Simulation summary

## NaBiCu2F8 (I422)
r2SCAN shifted to the HSE06 gap results
onset of direct absorption at 1 per μm: 5.06 eV
computed onset above band gap: 0.19 eV
onset of direct absorption at 10 per μm: 5.15 eV
direct absorption at 589 nm: 0.00 per μm
efficiency of an ideal solar cell 0.5 μm thick by direct absorption: 0.0 %

## Zn4AuIrLa2 (Amm2, orthorhombic)
DFT (r2SCAN) results
computed band gap: 0.00 eV

## ScCaCsBr6 (P312, trigonal)
r2SCAN+rVV10 results
electron density of states mass: 22 m_e
effective density of conduction states at 300 K: 2.6e+21 per cm³
distance to the next conduction band: 0.00 eV
hole mass: 6.1 m_e
hole density of states mass: 12 m_e
effective density of valence states at 300 K: 1.1e+21 per cm³

## Ba2NF (Fd-3m, cubic)
DFT (r2SCAN) results
mean Bader charge (Ba): 1.38 e
mean Bader charge (N): -1.86 e
mean Bader charge (F): -0.90 e

## Ir3NiSi2 (P-4m2, tetragonal)
DFT (r2SCAN) results
resistivity times mean free path along worst axis: 9.28 ×10⁻¹⁶ Ω m²

## TcPbF6 (C2/m, monoclinic)
r2SCAN shifted to the HSE06 gap results
onset of direct absorption at 1 per μm: 4.38 eV
computed onset above band gap: 0.03 eV
onset of direct absorption at 10 per μm: 6.13 eV
direct absorption at 589 nm: 0.00 per μm
efficiency of an ideal solar cell 0.5 μm thick by direct absorption: 0.0 %

## CuBiO2 (P6_3/mmc, hexagonal)
r2SCAN shifted to the HSE06 gap with spin–orbit coupling results
computed onset above band gap: 1.22 eV
onset of direct absorption at 10 per μm: 3.08 eV
direct absorption at 589 nm: 0.00 per μm
efficiency of an ideal solar cell 0.5 μm thick by direct absorption: 6.0 %

## Sn2AlY5 (I4/mcm, tetragonal)
DFT (r2SCAN) results
hydrostatic bulk modulus: 56.7 GPa

## Ga5ZnZr6 (Immm, orthorhombic)
DFT (r2SCAN) results
mean Bader basin volume (Zr): 16.5 Å³
mean Bader basin volume (Zn): 18.9 Å³
mean Bader basin volume (Ga): 21.0 Å³

## MoTa2 (Cmcm, orthorhombic)
DFT (r2SCAN) results
reflectance (450 nm): 51 %
reflectance (550 nm): 54 %
reflectance (633 nm): 56 %
reflectance (650 nm): 56 %

## Ra3Ta2VO9 (P-3m1)
r2SCAN+U results
distance to the next valence band of its spin: 0.08 eV

## Tb3Cu4Sn4 (Immm)
DFT (r2SCAN) results
interband ε2 (3 eV): 17
interband ε2 (5 eV): 8.9

## GaRhLa3 (C2/m, monoclinic)
DFT (r2SCAN) results
formation energy: -0.58 eV/atom

## monoclinic WO3 (P2_1/c, monoclinic)
DFT (r2SCAN) results
density: 7.18 g/cm³
experimental value: density = 7.16 g/cm³ (specific gravity)

## CuFeZr2 (P4/mmm, tetragonal)
DFT (r2SCAN) results
mean interband ε2 from 800 to 2500 nm: 42

## Mn3(P2O7)2 (P-1)
r2SCAN+U results
volume: 13.1 Å³/atom

## AlPd8Ta2 (Immm, orthorhombic)
DFT (r2SCAN) results
reflectance (450 nm): 57 %
reflectance (550 nm): 56 %
reflectance (633 nm): 56 %
reflectance (650 nm): 55 %

## Cs4P2Se6·4H2O (Pnnm, orthorhombic)
hybrid DFT (HSE06) results
computed band gap: 2.73 eV

## 2H-NbS2 (P6_3/mmc, hexagonal)
r2SCAN+rVV10 results
interband ε2 (3 eV): 2.4
interband ε2 (5 eV): 9.1

## NaGa(SeO4)2 (C2/m)
DFT (r2SCAN) results
mean Bader basin volume (Na): 9.0 Å³
mean Bader basin volume (Ga): 6.8 Å³
mean Bader basin volume (Se): 8.2 Å³
mean Bader basin volume (O): 15.3 Å³

## scheelite-type NH4ReO4 (I41/a)
r2SCAN+rVV10 results
distance to the next valence band: 0.00 eV

## ZrBaLi2F8 (I-4, tetragonal)
DFT (r2SCAN) results
mean electron effective mass: 37.00 m_e

## MnIn5I7 (Cm)
r2SCAN+U+rVV10 results
formation energy: -0.49 eV/atom

## AlFeMnS4 (P4_122, tetragonal)
DFT (r2SCAN) results
mean spins with what they induce (Mn): 4.59 μB
mean spins with what they induce (Fe): 4.59 μB